DFT results

Ga2TlAsSe6 (space group No. 1) was studied in DFT-HSE06, where its theoretical Eg^dir equals 2.11 eV.
Within r²SCAN+rVV10, Ge5Te2I2 (space group No. 164) is found to have a volume of 30.6 Å³/atom.
Within a learned potential, quasi-harmonic to first order, on a structure that the potential relaxed and DFT didn't, Zn8Cu4Mg (space group No. 139) is found to have a direction-averaged linear CTE at room temperature (MLIP) of 20.4 ppm/K, a Grüneisen parameter γ at room temperature (MLIP) of 2.04, a MLIP-predicted isochoric thermal pressure coefficient at room temperature of 5.69 MPa/K, a lattice thermal expansion coefficient (1/a)(da/dT) at room temperature with an ML potential of 19.3 ppm/K, a linear thermal expansion coefficient along the b axis at room temperature from a machine-learned potential of 19.3 ppm/K and a thermal expansion coefficient along the c axis at room temperature from a machine-learned potential of 22.7 ppm/K.
Within r²SCAN+rVV10, defect chalcopyrite In2HgTe4 is found to have a magnetization M of 0.00 μB per atom.
Within DFT-r2SCAN, CrCsSbO6 (space group No. 11) is found to have a crystal density of 4.14 g/cc, a signed distance to the hull of all other phases (positive above) of 1 meV/atom and an E_coh per atom of 4.44 eV per atom.
InTlPo (space group No. 156) was studied in r²SCAN+rVV10, where its theoretical energy gap equals 0.00 eV.
Bi2HgNa4 (space group No. 166) was studied in optB88-vdW, where its volume equals 35.6 Å³/atom.
Within DFT-HSE06, Na5C2N7 (space group No. 8) is found to have a theoretical energy gap of 4.42 eV.
BiBaNaCl6 (space group No. 149) was studied in r²SCAN+rVV10, where its highest Γ-point phonon frequency without LO–TO splitting equals 261 1/cm, its position of the strongest Raman peak between 120 and 400 cm⁻¹ equals 261 1/cm, its Raman scattering efficiency of the strongest peak in the 120–400 cm⁻¹ range equals 142.2 10⁻⁹ per cm and steradian, its total Raman dS/dΩ (non-LO modes, 120–400 cm⁻¹) equals 393.9 10⁻⁹ per cm and steradian and its area of the most intense Raman band in the 120–400 cm⁻¹ range as a percentage of the full-spectrum area equals 24 %.
Ga2S3 (space group Cm) was studied in DFT-r2SCAN, where its crystal density equals 3.50 g/cc and its E_coh per atom equals 3.67 eV per atom. When Ga2S3 (Cc) is measured, the density is 3.7 g/cm³ and the cohesive energy is 3.92 eV per atom (heats of formation).
Sn3CaTe4 (space group No. 221) was studied in DFT-r2SCAN, where its theoretical Eg^dir equals 0.25 eV.
Within r²SCAN+rVV10, Al2HgO4 (space group No. 227) is found to have a crystal density of 7.04 g/cc, a signed distance to the hull of all other phases (positive above) of 102 meV/atom and an E_coh per atom of 5.24 eV per atom.